- Sc-doped wurtzite Zn0.67Mg0.33O with Sc on 12.5% of cation sites and charge-compensating vacancies on 6.25% of cation sites, zero stress, single Zn23Mg16Sc6O48 SQS, monodomain state: GGA-PBEsol (remark: the same calculation in r2SCAN+rVV10 missed its lab check; functionals disagree widely) piezoelectric constant d33,f of a clamped film (along c) 24.56 pm/V